crystal, symmetry, theory, density of states within about 0.2 eV of the Fermi level [states/eV per atom], mean Fermi velocity [10⁵ m/s]
U2W, I4/mmm, r2SCAN+SOC, 2.165, 2.134